Calculated properties

[GGA-PBE] hcp Ag (P63/mmc), +0.5% biaxial strain in the (0001) plane: basal-plane ρλ = 8.498 10⁻¹⁶ Ω m², ρλ along the c-axis = 8.958 10⁻¹⁶ Ω m², average in-plane stress (σ_xx + σ_yy)/2 (tensile > 0) = 0.813 GPa